First-principles data

r2SCAN meta-GGA gives Cr migration by the interstitial mechanism in NbN (P-6m2) a q_Bader(Cr) at the transition state of 0.55 e, a magnetic moment of Cr at the transition state of 0.98 Bohr magnetons, a V_rel (saddle point) of 19.7 Å3, a shortest Cr–N separation in the transition-state geometry of 1.79 Å and a shortest Cr–Nb separation in the transition-state geometry of 1.90 Å.
LAK on r2SCAN geometries gives an O atom (bonded to 1 In and 2 Ga; 3.91 Å from the defect) at interstitial H (charge -1; as a hydroxyl; nearest metals Ga at 2.4 Å, Zn at 2.4 Å, In at 2.5 Å, In at 2.8 Å and Ga at 3.3 Å) in amorphous InGaZnO4 (cooled at 3 K/ps) (remark: such values missed their lab check; a learned potential made the glass; it may ionize in a larger cell; metals trap two of the electrons, and in HSE06 such forms are almost never as stable as charge +1; includes a lasting rearrangement of the glass; the sign means little, as η is near 1) a ¹⁷O quadrupolar coupling constant C_Q of -3.83 MHz.
PBEsol ΔSCF on r2SCAN+rVV10 geometries gives a C atom (bonded to 3 H and N; C-N 1.45 Å; one of 9 alike) of intact adsorbed Ta(NMe2)5 on monoclinic ZrO2(-111) hydroxylated to 4.5 bridged OH groups/nm² (at a coverage of 0.75/nm²) (remark: its lab check passed, but had no case like this; at best metastable, as a reacted form is lower; a bond of the surface opens) a C 1s BE (vs. E_vac of the adsorbate-free surface, one-point calibration to experiment) of 289.57 eV.
r2SCAN+rVV10//rev-vdW-DF2 gives SiHF3(a) → SiHF2(a) + F(a) on the Rh(100) facet (remark: the same calculation in rev-vdW-DF2 missed its lab check; it probably has a faster way to split; DFT didn't follow the whole path) a barrier height from the adsorbed reactant to the transition state of 0.63 eV and a saddle-point energy with respect to the gaseous reactant of 0.29 eV.
r2SCAN ΔSCF predicts that a Ti atom (bonded to 5 N at 1.98 to 2.25 Å and 1 Si at 2.98 Å; 2.2 Å from the defect's centre; in the electrode's outer plane) at an O vacancy (2.0 Å into the amorphous SiO2 from the electrode's outer plane) in a stack of TiN(001)/a-SiO2/TiN(001) stack with 1.7 extra O atoms per nm² (remark: atoms' shifts narrowly missed their lab check; one small model of the interface) has a Ti 2p core-level shift relative to the same atom in the defect-free structure of -0.14 eV.
ωB97X-D3(BJ) predicts that the gas-phase formation of Ti(CH3CH2O)F3 and HF from TiF4 and CH3CH2OH by protonolysis has a singlet TS entropy relative to isolated reactants (T = 298 K, p = 1 bar) of -155.2 J/(mol K) and a zero-point energy correction to the activation enthalpy from separated reactants (singlet pathway) of -4.5 kJ mol⁻¹.
optB88-vdW//rev-vdW-DF2 gives CH2NH2* dissociation to CHNH2* + H* on the (110) face of Al-terminated D0₂₃ (ZrAl3-type) ZrAl3 (remark: the same calculation in rev-vdW-DF2 missed its lab check) a barrier height from the adsorbed reactant to the transition state of 1.45 eV.
DFT (PBEsol) predicts that the band of the Si-O stretch of O bonded to Hf and Si (one mode per cell) at the reacting site after the step O-H* + Si2Cl6 → O-Si(SiCl3)Cl2* + HCl (SiCl3 = trichlorosilyl) on (-111) facet of monoclinic HfO2 hydroxylated to 2.3 terminal and 2.3 bridging OH sites per nm² (slab model with a cell area of 1.3 nm²) (remark: not checked against measurements; the product may have lower forms) has an IR band intensity per simulation cell (electric field along the surface normal) of 68 km/mol.
HSE06 hybrid DFT gives the Be-Mg pair (Be_Si–Mg_Si) in 4H-SiC (P63mc) (hh configuration (hexagonal Si site + hexagonal Si site), total magnetic moment 2 μB for q = 0 and 1 μB for q = -1, metastable configuration for q = -1) (remark: the spin is unsure; such values missed their lab check) an E(q = 0, R_eq of q = -1) − E(q = 0, R_eq of q = 0) of 0.32 eV, a S_HR in charge state 0, from the geometry of charge state -1 of 4.7, an effective mode energy in charge state 0, one-dimensional 0/-1 configuration coordinate of 58 meV, an E(q = -1, R_eq of q = 0) − E(q = -1, R_eq of q = -1) of 0.31 eV, a S_HR in charge state -1, from the geometry of charge state 0 of 4.2 and an effective mode energy in charge state -1, one-dimensional 0/-1 configuration coordinate of 63 meV.
LAK on r2SCAN geometries gives an In atom (with a share of the trapped electrons; neighbours O at 2.10, 2.13, 2.21 and 2.22 Å; nearest metal Zn at 3.00 Å; 1.62 Å from the defect) at an O vacancy (charge 0; the missing O was bonded to 2 In and 2 Zn; nearest metals In at 1.6 Å, In at 1.8 Å, Zn at 2.3 Å, Zn at 2.5 Å and Zn at 3.2 Å) in a-In–Ga–Zn–O with cation ratio In:Ga:Zn = 3:1:1 (remark: such values missed their lab check, which had only other elements; a learned potential made the glass; includes a lasting rearrangement of the glass; the sign means little, as η is near 1) a nuclear quadrupole interaction constant C_Q(¹¹⁵In) of -95 MHz and an EFG tensor asymmetry of 0.82.
optB88-vdW//rev-vdW-DF2 predicts that CH2OH on Ru(10-15) with 0.6 p-cymene nm⁻² preadsorbed (1.69 nm² cell, cymene: p-cymene) (remark: the same calculation in rev-vdW-DF2 missed its lab check on clean surfaces; the search may have missed a lower arrangement of the layer) has a formation energy E_f with respect to gaseous CH4, H2O and H2 of 0.33 eV.
r2SCAN+rVV10 predicts that the band of the N-H stretch of weakly hydrogen-bonded NH bonded to two Si (one mode per cell) at the reacting site after the step Ru(dmbd)(CO)3 → Ru(dmbd)(CO)2* + CO (dmbd = 2,3-dimethylbutadiene) on β-Si3N4(0001) (NH2: 6.0 nm⁻², NH: 6.0 nm⁻²) (slab model with a cell area of 1.5 nm²) (remark: such values missed their lab check in r2SCAN+rVV10; the product may have lower forms; rough for a hydrogen-bonded group) has a 0→1 transition wavenumber (Morse oscillator estimate) of 3288 cm⁻¹.
DD-PBE0 + transition-state theory with r2SCAN prefactors predicts that interstitial H in amorphous In-Ga-Zn oxide (In:Ga:Zn = 5:1:6) (mean over samples) (remark: a learned potential made the glass; the activation energy is too high, to judge by measurements) has a log₁₀(D / cm² s⁻¹) at 100 °C for E_F = E_CBM, including trapping at q = -1 of -15.5.
r2SCAN with semicore states gives an O atom (bonded to 1 In and 2 Ga at 1.87 to 2.15 Å) in amorphous indium gallium oxide with an atomic In:Ga ratio of 1:2 (pristine structure from quench run 5) (remark: such values missed their lab check; a learned potential made the glass) a ¹⁷O quadrupolar coupling constant C_Q of 5.52 MHz.
HSE06-D3(BJ)//r2SCAN+rVV10 predicts that the etch step *NH + HI(g) → I (on 1 Ga) + *NH-H (HI splitting its H-I bond) on slab of GaN(10-10) with one OH adsorbed at each top-layer Ga site and one H at each top-layer N site (lateral cell size: 0.99 nm²) has a calculated energy gap E_g of the thin slab with its surface states prior to the reaction of 3.84 eV, a highest occupied level of the slab relative to the vacuum level before reaction of -7.14 eV, an energy of the lowest unoccupied state of the initial slab, referenced to vacuum of -3.30 eV, a calculated electronic band gap of the thin slab model at the end of the step, including surface states, with any evolved gas removed of 3.49 eV, a highest occupied energy level of the slab relative to vacuum after the reaction step and removal of any gaseous product of -7.20 eV and a vacuum-referenced energy of the slab's lowest unoccupied state after reaction and desorption of any volatile product of -3.71 eV.
TASK gives As on Ga's site with added H near the interface of Al2O3 on cation-terminated In0.5Ga0.5As(001) (9.3 Å deep in In0.5Ga0.5As, measured from interface 2, its cation-terminated (001) bottom face adjoining Al2O3) (remark: one site in one model; the passivant doesn't stay bonded at the defect; the same calculation in HSE06 missed its lab check) a Fermi level position above the In0.5Ga0.5As VBM where the stable charge state changes between +1 and -1 of 0.62 eV.
ωB97M-V//ωB97X-D3(BJ) predicts that the gas-phase dissociative electron attachment e⁻ + NiF(iPr-amd) → Ni(iPr-amd)⁻ (rearranged) + F (iPr-amd: N,N'-diisopropylacetamidinato) (remark: not checked against measurements; spin-contaminated; lacks the spin-orbit correction) has a thermochemical onset at 0 K of 4.59 eV.
r2SCAN with a full core hole predicts that an O atom (neighbours In at 2.08 Å (which has 5 O), Ga at 2.11 Å (5 O), In at 2.14 Å (5 O), Zn at 2.14 Å (4 O); 2.79 Å from the defect) at an O vacancy (charge +2; the missing O was bonded to 1 In, 1 Ga and 1 Zn; nearest metals Zn at 2.3 Å, In at 2.4 Å, Ga at 2.6 Å, In at 3.0 Å and In at 3.2 Å) in a-In–Ga–Zn–O with cation ratio In:Ga:Zn = 2:3:1 (smeared by 1 eV, energy axis anchored to the peak position measured for ZnO) (remark: such values missed their lab check; a learned potential made the glass; includes a lasting rearrangement of the glass) has an O K-edge absorption threshold (taken at a cross-section of 0.25 Mb) of 531.30 eV, an E_centroid (O K-edge XAS, 528–548 eV) of 538.29 eV, an O K-edge XAS peak position (1st of 2 peaks) of 532.9 eV and an O K-edge XAS peak position (peak 2 of 2) of 539.4 eV.
HISS gives substitutional Si on the C site near the interface of SiO2 on the polar faces of 4H-SiC, model 3 (in 4H-SiC, 6.4 Å from Si-face SiO2/4H-SiC(0001) interface 1, site coordinated by 4 Si) (remark: one site in one model; shallow levels aren't counted) an equilibrium charge state for E_F = E_VBM of 4H-SiC of 1 e and a q at E_F = E_CBM (4H-SiC) of 0.00 e.
r2SCAN+rVV10 gives a capacitor at V = 0 (film: wurtzite Al0.67Sc0.33N (0001), both electrodes: CoSi2 (111) with Si termination) (8 cation planes thick, ordered alloy with zigzag chains of the rarer cation, fluorite-type CoSi2 strained to fit the film, abrupt single-domain model, polarized from bottom to top, with one N vacancy in the outermost layer at the top interface, one per 83 Å², neutral cell) (remark: not checked against measurements; an electrode reconstructed) a defect formation energy of the vacancy (chemical potential from N2 at 0 K, no correction applied) of 3.79 eV, a number of electrons accepted from the defect by the atoms of the bottom electrode itself, from Bader charge analysis of 0.00 and a defect-induced Bader electron gain of the top electrode's own atoms of 0.91.
PBE0-D3(BJ) on r2SCAN+rVV10 geometries gives the reaction Si-O + HCl → Si-Cl + H-O of one molecule with one Si-O bond in amorphous La2Si2O7 (at one 1.69 Å bond picked as typical, with the attacked Si bonded to 4 O, and the leaving O to 2 Si and 1 La at angles of 90° and 135° to the bond) (remark: a learned potential made the glass) a calculated E_g(Γ) before the molecule arrives of 6.59 eV, a calculated Γ-point band gap of the supercell in the pre-reaction complex of 5.99 eV and a calculated zone-center band gap of the reacted supercell of 5.97 eV.
transition-state theory on r2SCAN+rVV10 predicts that the reaction GeCl4(g) → GeCl3* + Cl* (dissociative adsorption) at neighbouring atoms of two dimers in one row (bare Si and bare Si) on otherwise H-covered Si(001) with a (2×1) reconstruction (2.36 nm² simulation cell) (remark: this method missed its lab check on barriers; a lower path may exist) has a decadic logarithm of the rate per available site in 1/s, from the gas phase over the barrier, at 1 Torr and 400 °C of 2.6, a decadic logarithm of the rate per available site in 1/s, from the gas phase over the barrier, at 1 Torr and 600 °C of 2.5, a decadic logarithm of the rate per available site in 1/s, from the gas phase over the barrier, at 1 Torr and 800 °C of 2.5, a decadic logarithm of the rate per available site in 1/s, from the gas phase over the barrier, at 1 Torr and 1000 °C of 2.5, a log10 of the rate constant in s⁻¹ from the adsorbed state at 400 °C of 11.2 and a log10 of the rate constant in s⁻¹ from the adsorbed state at 600 °C of 11.5.
PBEsol on r2SCAN geometries predicts that dissolved Be in Pd2Si (P-62m) (rich limits set by the pure elements or spontaneous vacancies, ignoring other compounds) (remark: the same calculation in r2SCAN missed its lab check; this route is in doubt) has an activation energy for Pd-vacancy-mediated diffusion at equilibrium under Pd-rich conditions, referenced to the most stable site of 5.10 eV and a Q (V_Pd mechanism, equilibrium, Si-rich, from the most stable site) of 1.56 eV.
rev-vdW-DF2 on r2SCAN+rVV10 geometries predicts that one N2 molecule in a-Ga2O3 (most stable site in a single supercell, center 2.19 Å from the nearest unperturbed host atom, shortest guest–host distance d(N–O) = 2.51 Å) (remark: not checked against measurements; a learned potential made the glass; bonds of the glass change) has a solution energy E_sol (gas-phase reference, negative = bound) of 1.12 eV.
B3LYP-D4/C-PCM predicts that the first transition state in the aqueous cleavage of the B-O bond of B(OH)2-OSi(OH)3 (a cluster model of borosilicate glass) by OH⁻ (no further explicit waters, etchant at 1 mol/L, associative path; at this point: B-O forms and H transfer) has a length of the B–O bond to the leaving group of 1.404 Å, a magnitude of the imaginary wavenumber of 254 cm⁻¹, an incipient B–O bond length of 1.932 Å and an angle of the bond being formed to the leaving-group bond of 99 °.
DD-r2SCAN gives Fe incorporated on the Ge sublattice in rutile GeO2 (lowest-energy structure taken separately for each charge) (remark: not checked against measurements) an ε(0/1−) − E_v of 1.43 eV, a pressure dependence of the (0/-1) level above E_V, d(E_T − E_V)/dP of 40 meV/GPa and a rate of change with pressure of E_C − E_T for the (0/-1) level of 12 meV/GPa.
LC-ωPBE-D3(BJ)/SMD//B3LYP-D4 gives the aqueous cleavage of the Si-O bond of SiF3-OTi(OH)3 (a cluster model of a silicate of Ti) by HF with H3O⁺ (3 further explicit waters, etchant at 1 mol/L, its parts already together, associative path) (remark: this method missed its lab check; the change with temperature is unreliable; the metal has fewer neighbors than in many solids, so may react far more easily than its film; the metal may hold too few waters; forms with a further bridge, which can be much lower, were left out) a base-10 logarithm of the per-bond Eyring rate in s⁻¹ at 80 °C and a pre-associated etchant concentration of 1 mol L⁻¹ of 7.7.
r2SCAN meta-GGA predicts that a Ga atom (bonded to 4 O; 2.82 Å from the defect) at interstitial H (charge -1; as a hydroxyl; nearest metals Ga at 2.3 Å, Ga at 2.8 Å, Ga at 2.8 Å, Ga at 2.8 Å and Ga at 3.2 Å) in amorphous In-Ga oxide (In:Ga = 1:5) (remark: such values missed their lab check; a learned potential made the glass; the structure isn't a minimum in HSE06; metals trap two of the electrons, and in HSE06 such forms are almost never as stable as charge +1; the sign means little, as η is near 1) has a C_Q(⁷¹Ga) of -14.3 MHz and an EFG tensor asymmetry of 0.99.
optB88-vdW on rev-vdW-DF2 geometries gives an ordered monolayer of the carboxylic acid C9H18O2 (R-COOH → RCOO* + ½ H2, R = octyl) on bare Nb(110) (5.21 molecules per nm², 2 per cell) (remark: this kind of calculation missed its lab check; such changes were mostly too negative; noisy by about 0.05 eV; a carboxylate has bent over, and binds through its carbon too) a change in work function after coating (Δφ) of -1.10 eV.
rev-vdW-DF2//r2SCAN+rVV10 predicts that the reaction Ti(NMe2)4 → Ti(NMe2)3* + NMe2* (dissociative adsorption) on bare Ti(0001) (1.19 nm² cell) (remark: r2SCAN+rVV10 missed its lab check on barriers; a higher saddle may lie on the way; its electronic state is in doubt; r2SCAN+rVV10's magnetism here may be an artefact; the saddle covers only a later part of the step) has a reaction barrier referenced to the starting point of the path of 0.01 eV, a ΔE‡ measured from the infinitely separated reactants of -2.75 eV and an overall barrier height, largest energy difference between any state and a later, higher one of 0.02 eV.
rev-vdW-DF2 gives the TiI4* → TiI3* + I* step on Al-terminated Al3Ti(110) at a CH3CH(CH2)CH3 precoverage of 3.6 nm⁻² (periodic surface cell of 1.4 square nanometres) a Ti-I separation at the saddle point for the dissociating bond of 3.97 Å, an imaginary frequency of the transition state (magnitude, rigid slab) of 11 cm⁻¹, a net Bader charge of the adsorbate at the transition state of -0.55 e and an E_ZPE(TS) − E_ZPE(IS) of -0.01 eV.
ωB97X-D3(BJ) predicts that the gas-phase ligand exchange GaHF2 + BH3 → GaH2F + BH2F has a r(Ga–F) of the reacting bond in the first reactant of 1.74 Å, a Mayer bond index for the Ga-F bond that reacts in the first reactant of 1.01, an atomic charge of Ga in the first reactant from Hirshfeld population analysis of 0.68 e, a length of the reacting B–H bond in the second reactant of 1.20 Å, a B–H Mayer bond order in the second reactant (reacting bond) of 0.98 and a Hirshfeld atomic charge q(B) in the second reactant of 0.18 e.